Q: What does r2SCAN give for N at the O position in magnesium manganese(III) oxide (MgMn₂O₄) [I4₁/a, tetragonal] (N doping level: 6.25%) (remark: not the ground state)?
A: The lattice parameter a is 6.031 angstrom, the c-axis lattice parameter is 8.243 angstrom, the average distance from the dopant site to its 3 nearest neighbors is 1.927 angstrom and the volumetric strain based on volume per atom is -0.667 %.

Task: estimate the PBE result for Bi substituting for Si (site 2 of 2) in 4H-SiC [P63mc] (1 in 16).
Answer: substitutional energy 6.49 eV

Q: What does PBEsol give for a (112̄0) slab of InGaPAs [P3m1, trigonal] (d_slab = 8.1 Å)?
A: The conduction band minimum below the vacuum level is 3.82 eV.

Q: What does r2SCAN give for SnGeSb4Te8 [P2/m]?
A: The V/N is 30.7 Å3/atom.